Calculated properties

[optB86b-vdW] bilayer of MoSiGeN4 (N-Ge-N-Mo-N-Si-N from the bottom) on WSi2N4 midway between AbBcBbA BcCaCcB and AbBcBbA CaAbAaC stacking, registry given bottom first, anions in caps, strained to a shared lattice constant a (remark: not checked against measurements): energy difference from the AbBcBbA BcCaCcB stacking = 14.68 meV per unit cell, distance from the top atomic plane of the lower layer to the bottom atomic plane of the upper layer = 3.019 Å, electrostatic potential of the top vacuum region relative to the bottom one = 568.2 mV